DFT results

r2SCAN meta-GGA run on underdense amorphous InGaZnO4 of density 5.53 g/cm³, O atom (bonded to 2 In and 1 Zn at 1.95 to 2.21 Å), defect-free, quenched sample 7 (remark: such values missed their lab check; a learned potential made the glass) finished: C_Q(¹⁷O) = 4.42 MHz, asymmetry parameter of the nuclear quadrupole interaction = 0.79